Computed values

calcium difluoride (Fm-3m, #225), zirconium substituting for calcium (Zr_Ca) / r2SCAN (remark: the spin is unsure) / on-site magnetic moment of Zr in the -2 charge state, integrated over the PAW sphere 1.10 μB